Calculated properties

With r2SCAN, we obtain for Ga2Pd2YBa (space group P-3m1) a Ba 5d partial density of states at the Fermi level per eV per Ba atom of 0.59, an Y 4d partial density of states at the Fermi level per eV per Y atom of 0.72, a Pd 4d partial density of states at the Fermi level per eV per Pd atom of 0.23, a Ga 4s partial density of states at the Fermi level per eV per Ga atom of 0.031 and a Ga 4p partial density of states at the Fermi level per eV per Ga atom of 1.05. With r2SCAN, we obtain for CdNi4P3 (space group Imm2) a Ni 3d partial density of states at the Fermi level per eV per Ni atom of 0.45, a Cd 4d partial density of states at the Fermi level per eV per Cd atom of 0.017 and a P 3p partial density of states at the Fermi level per eV per P atom of 0.34. With r2SCAN, we obtain for PtCoV2H (space group P4/mmm) a V 3d partial density of states at the Fermi level per eV per V atom of 0.76, a Co 3d partial density of states at the Fermi level per eV per Co atom of 0.40, a Pt 5d partial density of states at the Fermi level per eV per Pt atom of 0.18 and a H 1s partial density of states at the Fermi level per eV per H atom of 0.004. With r2SCAN, we obtain for Pd2Ru3Nb3 (space group Pmmm) a Nb 4d partial density of states at the Fermi level per eV per Nb atom of 0.96, a Ru 4d partial density of states at the Fermi level per eV per Ru atom of 0.74 and a Pd 4d partial density of states at the Fermi level per eV per Pd atom of 0.26. With r2SCAN, we obtain for Cu3Pt12Mo (space group P4/mmm) a Mo 4d partial density of states at the Fermi level per eV per Mo atom of 1.28, a Pt 5d partial density of states at the Fermi level per eV per Pt atom of 0.80 and a Cu 3d partial density of states at the Fermi level per eV per Cu atom of 0.28. Calculations on Ag3SrGe2 (space group C2/m) with r2SCAN yield a Sr 4d partial density of states at the Fermi level per eV per Sr atom of 0.45, an Ag 4d partial density of states at the Fermi level per eV per Ag atom of 0.11, a Ge 4s partial density of states at the Fermi level per eV per Ge atom of 0.037 and a Ge 4p partial density of states at the Fermi level per eV per Ge atom of 0.83. With r2SCAN, we obtain for Sn6Ir4Hf (space group I-42m) a Hf 5d partial density of states at the Fermi level per eV per Hf atom of 0.68, an Ir 5d partial density of states at the Fermi level per eV per Ir atom of 0.29, a Sn 5s partial density of states at the Fermi level per eV per Sn atom of 0.035 and a Sn 5p partial density of states at the Fermi level per eV per Sn atom of 0.22. With r2SCAN, we obtain for PdNiLa2Ge4 (space group Amm2) a La 5d partial density of states at the Fermi level per eV per La atom of 0.47, a La 4f partial density of states at the Fermi level per eV per La atom of 0.090, a Ni 3d partial density of states at the Fermi level per eV per Ni atom of 0.50, a Pd 4d partial density of states at the Fermi level per eV per Pd atom of 0.24, a Ge 4s partial density of states at the Fermi level per eV per Ge atom of 0.054 and a Ge 4p partial density of states at the Fermi level per eV per Ge atom of 0.29.